crystal, system, theory, remark, result
a-Al2O3 (7.2 OH/nm²), "Ta atom (bonded to 4 N, and to O of the surface) of intact adsorbed Ta(NtBu)(NEt2)3, adsorbed at a surface density of 0.45 × 10¹⁴ per cm²", HSE06 ΔSCF on r²SCAN+rVV10 geometries, "its lab check passed, but had no case like this; one small patch, and a learned potential made the glass; the surface is metastable, as it has a lower form; its calibration, in a metal, may not carry over; at best metastable, as a reacted form is lower; less sure for a transition metal in a compound", "Ta 4f7/2 BE (vs. E_vac of the adsorbate-free surface, one-point calibration to experiment) 28.69 eV"
the aqueous cleavage of the Ge-Si bond of GeH(SiH3)(OH)-SiH3 (a cluster model of SiGe) by HF with H3O⁺, "3 further explicit waters, etchant at 1 mol/L, its parts already together, direct path with no adduct", ωB97M-V/SMD//B3LYP-D4, this method missed its lab check, "reactant-complex free energy at 25 °C, referenced to the free reactants 10.0 kJ mol⁻¹; transition-state free energy at 25 °C for germanium–fluorine bond formation, germanium–silicon bond cleavage and 3 hydrogen transfers, referenced to infinitely separated reactants 152.8 kJ mol⁻¹; product-complex free energy at 25 °C, referenced to the free reactants -16.1 kJ mol⁻¹"